Formula & Symmetry & Case & experimental value & Functional & Calculated energy band gap [eV] \\
\hline
Mg$_{6}$SSe$_{5}$ & C2/m, No. 12 & - & - & RS-DDH & 2.92 \\
Y6SiTe3S2 & C2/m & (010) surface, 12.2 Å film & - & r2SCAN+SOC & 0.00 \\
Co$_{2}$Cu$_{2}$Ni$_{3}$ & P-1, No. 2 & - & - & PBEsol+DMFT & 0.00 \\
Pb2GeBr6 & P-31m & sheet, 2 layers & - & HSE03 & 3.05 \\
HfAuCuIn & F-43m, No. 216 & - & - & HSE06 & 0.00 \\
Sc$_{3}$Al$_{2}$As$_{3}$Se$_{3}$ & Pmm2, No. 25 & - & - & PBEsol & 1.20 \\
SrRhCoSi$_{2}$ & I-4m2, No. 119 & (100)-oriented surface, 4.0 Å film & - & PBEsol & 0.00 \\
LaTeO$_{4}$F & C2/m, No. 12 & (010)-oriented surface, 7.6 Å film & - & HISS & 6.11 \\
AlO & I4/mmm & - & - & B3PW91 & 4.14 \\
WMo$_{4}$Ge$_{10}$ & Fmmm, No. 69 & (010)-oriented surface, 8.2 Å film & - & HSEsol & 0.00 \\
trihafnium tetranitride & R-3m, No. 166 & (11-20)-oriented surface, 5.1 Å film & bulk Hf3N4 (cubic Th3P4 type, I-43d): band gap = 1.8 eV (nearly direct; spectroscopy combined with theory, soft X-ray spectroscopy) & r2SCAN+D3(BJ) & 0.82 \\
HfRu$_{2}$Si$_{2}$ & I4/mmm, No. 139 & (100)-oriented surface, 6.1 Å film & - & HSE06 & 0.00 \\